r²SCAN gives monoclinic HgP4 (P21/c) a mean bond length between the Hg site and its 6 nearest neighbours of 2.874 angstrom.

GGA-PBE gives monoclinic Mg5HgO6 (C2/m) a mean bond length between the Hg site and its 6 nearest neighbours of 2.372 angstrom.